Calculated properties

Na2PbTcCl8 (No. 10) by r²SCAN+rVV10 -> effective mass mn* for electrons 19° away from [101] 22 m0, effective mass mn* for electrons 21° away from [10−1] 33 m0
LiAu2Br5 (No. 1) by r²SCAN+rVV10 -> effective mass mn* for electrons 19° away from [1−10] 0.79 m0, electron effective mass at 5° from the c axis 3.8 m0, effective electron mass at 15° to the a* axis 11 m0
MnRhGeO6 (P42nm) by r²SCAN+U -> me* in the ab plane 5.2 m0, me* along c 7.7 m0
LuAlCO (No. 186) by r2SCAN -> me* in the ab plane 0.34 m0, me* along c 1.6 m0